Computed values

Compound  Case  Theory  Remark  Result
amorphous InGaZnO4 (a-InGaZnO4)  O atom (bonded to 1 In, 1 Ga and 2 Zn at 1.88 to 2.35 Å), non-defective cell, melt-quench realization 7  HSE06 on r²SCAN geometries  such values missed their lab check; a learned potential made the glass  C_Q (e²qQ/h) of ¹⁷O 1.64 MHz
amorphous mixed oxide of indium, gallium and zinc in the atomic proportions 2:3:1  O atom (bonded to 2 Ga and 1 Zn; 2.38 Å from the defect) at an O vacancy holding two H (charge +2; as one H on metal and a hydroxyl; the missing O was bonded to 1 In and 2 Ga; nearest metals Ga at 2.0 Å, In at 2.0 Å, Ga at 2.5 Å, Zn at 3.5 Å and Ga at 3.5 Å)  LAK on r²SCAN geometries  such values missed their lab check; a learned potential made the glass  C_Q (e²qQ/h) of ¹⁷O 5.02 MHz
amorphous In-Ga-Zn oxide (In:Ga:Zn = 3:1:2)  O atom (bonded to 2 In and 1 Zn at 1.99 to 2.07 Å), defect-free, quenched sample 6  r²SCAN  such values missed their lab check; a learned potential made the glass  C_Q (e²qQ/h) of ¹⁷O -4.46 MHz; asymmetry parameter of the nuclear quadrupole interaction 0.82
a-InZnO (In:Zn = 1:2)  O atom (bonded to 3 In and 1 Zn at 2.08 to 2.40 Å), non-defective cell, melt-quench realization 2  HSE06 on r²SCAN geometries  such values missed their lab check; a learned potential made the glass  C_Q (e²qQ/h) of ¹⁷O 2.73 MHz
amorphous In-Ga-Zn oxide (In:Ga:Zn = 10:1:1)  O atom (bonded to 4 In; 2.94 Å from the defect) at an O vacancy holding one H (charge -1; as H on metal; the missing O was bonded to 3 In; nearest metals In at 2.1 Å, In at 2.2 Å, In at 2.4 Å, Ga at 2.9 Å and In at 3.5 Å)  r²SCAN  such values missed their lab check; a learned potential made the glass; it may ionize in a larger cell; metals trap two of the electrons, and in HSE06 such forms are almost never as stable as charge +1; includes a lasting rearrangement of the glass; the sign means little, as η is near 1  C_Q (e²qQ/h) of ¹⁷O 1.90 MHz; asymmetry parameter of the nuclear quadrupole interaction 0.96
amorphous mixed oxide of indium, gallium and zinc in the atomic proportions 1:3:6  O atom (bonded to 2 Ga; 3.88 Å from the defect) at an O vacancy (charge 0; the missing O was bonded to 2 Ga and 1 Zn; nearest metals Ga at 1.3 Å, Ga at 1.7 Å, Zn at 2.3 Å, Ga at 3.1 Å and Zn at 3.1 Å)  LAK on r²SCAN geometries  such values missed their lab check; a learned potential made the glass; the sign means little, as η is near 1  C_Q (e²qQ/h) of ¹⁷O 4.92 MHz
a-InZnO (In:Zn = 1:3)  O atom (bonded to 2 In and 2 Zn; to 3 In and 1 Zn without the defect; 2.17 Å from the defect) at an O vacancy holding one H (charge -1; as H on metal; the missing O was bonded to 3 In and 1 Zn; nearest metals In at 1.7 Å, Zn at 2.0 Å, Zn at 2.2 Å, Zn at 2.7 Å and Zn at 3.0 Å)  r²SCAN  such values missed their lab check; a learned potential made the glass; it may ionize in a larger cell; metals trap two of the electrons, and in HSE06 such forms are almost never as stable as charge +1  C_Q (e²qQ/h) of ¹⁷O 3.85 MHz; asymmetry parameter of the nuclear quadrupole interaction 0.18
a-InGaO (In:Ga = 1:2)  O atom (neighbours Ga at 1.91 Å (which has 5 O), Ga at 1.93 Å (4 O), In at 2.21 Å (6 O), In at 2.35 Å (5 O); 2.06 Å from the defect) at an O vacancy (charge +2; the missing O was bonded to 1 In and 2 Ga; nearest metals In at 1.9 Å, Ga at 2.0 Å, Ga at 2.1 Å, In at 3.3 Å and In at 3.4 Å)  r²SCAN  such values missed their lab check; a learned potential made the glass; includes a lasting rearrangement of the glass  C_Q (e²qQ/h) of ¹⁷O -3.07 MHz; asymmetry parameter of the nuclear quadrupole interaction 0.74